DD-PBE0 on HSE06 geometries gives Y on Hf's site next to interstitial Li in monoclinic HfO2 in P21/c (charge -1, spin 1/2, about C1 symmetry) (remark: this charge is never the stable one) a net spin on all the Hf atoms of 0.62 electrons, a net spin on all the Li atoms of 0.01 electrons, a net spin on all the O atoms of 0.37 electrons and a net spin on all the Y atoms of 0.00 electrons.